DFT results

Calculations on B on Ga's site next to a vacancy of Ga in wurtzite GaN (P63mc) (charge -1, C1 symmetry) with DFT (r2SCAN) yield a mean B–N distance (defect B to 2 N neighbours) of 1.617 Å and a total spin magnetic moment of 2 Bohr magnetons.
Calculations on the complex formed by a B-on-Al substitution and a C-on-N substitution in AlN (q = +2, point group Cs) with RPBE at r2SCAN's lattice yield a mean B–N distance (defect B to 2 N neighbours) of 1.508 Å and a d(C–B) at the defect of 1.545 Å.